Calculated properties

r²SCAN+rVV10//rev-vdW-DF2 gives the reaction CoCp2* → Co(cyclo[CCHCHCHCH])(Cp)* + H* on Co/Si-terminated CoSi(100) precovered with 2.6 N(CH3)2 per nm² (lateral cell area: 1.56 nm²) (remark: the same calculation in rev-vdW-DF2 missed its lab check on clean surfaces' barriers; the energy of spin polarization is rev-vdW-DF2's; the slab's lower magnetic state isn't used) an activation energy from the adsorbed reactant of 0.24 eV.
r²SCAN predicts that a defect pair of a substitutional oxygen impurity at the sulfur site and a substitutional fluorine impurity at the sulfur site in 2H-MoS₂ (2H polytype, at the measured lattice, charge -1, Cs symmetry, local vibrational mode: the highest of 4) has a harmonic frequency ω of 526 cm-1 and a harmonic wavenumber after ¹⁶O → ¹⁸O isotopic substitution of the defect's oxygen of 504 cm-1.
PW6B95-D3(BJ)//ωB97X-D3(BJ) gives the gas-phase abstraction pathway from RhH(CO)₄ + O to Rh(CO)₄ + OH (remark: the same calculation in ωB97M-V missed its lab check on activation energies; a lower saddle may exist) a transition-state enthalpy relative to the separated reactants at 298 K for the triplet pathway of -9.0 kJ mol⁻¹.
transition-state theory on r²SCAN+rVV10 predicts that the reaction Nb-O + H2 → Nb-H + H-O of one molecule with one Nb-O bond in glassy Nb₂O₅ (scission of a representative 1.86 Å bond, with 6 O around the attacked niobium and 2 Nb subtending 145° at the leaving oxygen) (remark: not checked against measurements; a learned potential made the glass; other bonds change too; may be several orders of magnitude too high; the search is unsure in glasses with a metal; reducing the cations instead may be far more favourable; the attacked bond doesn't fully break; no tunnelling or back reaction) has a log10 of the reaction rate constant k in s⁻¹ at 25 °C, starting from the molecular precursor state beside the bond of -12.3 and a lg r at 25 °C (reaction frequency r per bond in s⁻¹, gas uptake equilibrated at 1 bar) of -20.4.
binary-encounter-Bethe (BEB) theory on G0W0 levels//ωB97X-D3(BJ) gives gaseous TaCl5(OH2) (name: aquapentachlorotantalum) (remark: not checked against measurements) an electron-impact ionization rate constant (Maxwellian EEDF, Te = 2 eV) of 4.5e-16 m³/s, an electron-impact ionization rate constant (Maxwellian EEDF, Te = 3 eV) of 4.4e-15 m³/s, an electron-impact ionization rate constant (Maxwellian EEDF, Te = 5 eV) of 3.2e-14 m³/s and an electron-impact ionization rate constant (Maxwellian EEDF, Te = 10 eV) of 1.7e-13 m³/s.
r²SCAN+rVV10 predicts that the reaction Ca-O + H2 → Ca-H + H-O of one molecule with one Ca-O bond in amorphous CaMgSi2O6 (at one 2.36 Å bond picked as typical, with the attacked Ca bonded to 6 O, and the leaving O to 1 Si, 1 Mg and 1 Ca at angles of 104° and 129° to the bond, before the molecule comes) (remark: a learned potential made the glass) has a Bader charge on the attacked Ca atom of 1.66 e and a partial charge (Bader) on the leaving O of -1.61 e.
ωB97M-V//r²SCAN+rVV10 predicts that the reaction In(OH)* + F* + H2O(g) → In(OH)2* + HF(g) at a top In atom (originally bonded to 3 O and 3 F) on fluorinated bixbyite In2O3(111), with 3.4 F per nm² (1.78 nm² cell) (remark: not checked against measurements) has a ΔE_rxn for the ligand-uptake step of 0.18 eV.
r²SCAN+rVV10 predicts that P substituting for Al at the coincidence interface of NiAl(110) with two sheets of graphene (substituting on the most open Al site, one solute atom per 1.04 nm², matched at 9:20 surface cells, rotated by 30°, graphene strained by 0.8% and -1.2%) (remark: not checked against measurements; an idealized interface, with no sites tried inside the graphene) has an E_seg relative to a substitutional site in bulk NiAl (negative if bound) of -1.13 eV.
HISS gives a defect pair of hydrogen in an interstitial position and the hafnium vacancy in baddeleyite-type HfO₂ (total magnetization (μB): 1 for q = -2, 0 for q = -3) (remark: one charge is never the lowest (negative U); such barriers missed their lab check, and real ones can be far lower) a classical thermal barrier for electron capture from the 1D configuration-coordinate model, starting charge state -2 of 1.47 eV and a Marcus barrier for electron capture in charge state -2 of 1.12 eV.
rev-vdW-DF2 gives *SiCl₃CH₃ → *SiCl₂CH₃ + *Cl on the Co/Si-terminated CoSi₂(110) facet (remark: not checked against measurements) a reaction energy with each species adsorbed separately of -0.77 eV.
HSE gives a regular Ge-Si bond near the interface of SiO2 on Ge(001) (0.2 Å into the amorphous SiO2 from interface 2, at a site bonded to 2 Ge + 1 O + 1 Si) (remark: one site in one model; the defect moves or rebonds away from this site) a net spin polarization N↑ − N↓ in charge state +1 of 1 μ_B, a shortest distance across the site, Ge-Si (charge state +1) of 4.33 Å and a maximum Hirshfeld spin moment on a single atom (Ge), charge state +1 of 0.37 μ_B.
HSE06 on r²SCAN geometries gives a Zn atom (bonded to 5 O; 2.56 Å from the defect) at interstitial H (charge -1; as a hydroxyl; nearest metals Zn at 2.3 Å, Zn at 2.6 Å, In at 2.7 Å, In at 2.7 Å and In at 3.0 Å) in amorphous In-Zn oxide (In:Zn = 5:1) (remark: such values missed their lab check; a learned potential made the glass; it may ionize in a larger cell; metals trap two of the electrons, and in HSE06 such forms are almost never as stable as charge +1; includes a lasting rearrangement of the glass) a zinc-67 quadrupolar coupling C_Q of 24.9 MHz.
optB88-vdW//rev-vdW-DF2 gives the dissociation of adsorbed Ta(CH₃)₃(NH₂)Cl₂ to adsorbed Ta(CH₃)₃Cl₂ and NH₂ on N-terminated ε-TaN(101̄1) (remark: the same calculation in rev-vdW-DF2 missed its lab check; a bond is so stretched that an adsorbate may be little more than its pieces; a pose with a barely broken bond is lower; the barrier may be too low, as DFT didn't follow the whole path) an activation energy from the adsorbed reactant of 0.11 eV.
r²SCAN+rVV10 predicts that the etch step (*O)SiF3 + HF(g) + H2O(g) → *OH + H2O(g) + SiF4(g) (HF breaking the last Si-O back bond, with H2O as the proton's relay) on single-silanol-terminated (101) surface of α-cristobalite SiO₂ with a hydroxyl density of 4.9 nm⁻² (1.63 nm² slab model) has a zero-point energy correction to the co-adsorption energy of the two reactant molecules of 0.19 eV and a ZPE correction to the reaction energy (separated reactants → separated products) of 0.06 eV.
r²SCAN predicts that an O atom (bonded to 3 Ga at 1.85 to 1.95 Å) (the 2nd highest in coupling of 3 such) in non-crystalline Ga₂O₃ (undefected host, quenched structure no. 6) (remark: such values missed their lab check; a learned potential made the glass) has an electric quadrupole coupling constant C_Q of the O-17 nucleus of 5.57 MHz and an electric-field-gradient (EFG) asymmetry η of 0.51.
DD-r²SCAN predicts that tantalum in an interstitial position in wurtzite GaN (spin magnetic moments of 1 and 0 μB in charge states +4 and +3, respectively, metastable in charge state +4) (remark: the same atoms are lower as another defect; an unsure charge correction; such values missed their lab check) has a vertical emission energy for radiative capture of an electron by the defect in charge state +4 of 1.94 eV, a Franck-Condon photoionization energy for electron release from charge +3 of 3.45 eV, a vertical PL energy, valence band hole captured by the defect at q = +3 of 0.24 eV and a vertical valence-band-to-defect transition energy, initial charge +4 of 1.75 eV.